Computed values

V$_{4}$CdO$_{10}$ (Amm2), uniaxial [001] strain of -0.75% by PBEsol -> net magnetic moment 0.13 μB/atom